Calculated properties

| compound | system | method | remark | result |
|---|---|---|---|---|
| gaseous GaF2(NH2) | name: amidodifluorogallium | CCSD(T)//ωB97X-D3(BJ) | - | vertical ionization energy 10.96 eV |
| gaseous Te(OH)(OMe) | name: hydroxo(methoxo)tellurium | B2GP-PLYP-D3(BJ)//ωB97X-D3(BJ) | not checked against measurements | vertical ionization energy 8.34 eV; adiabatic ionization energy 8.05 eV; adiabatic electron affinity 1.09 eV; anion vertical detachment energy 2.59 eV |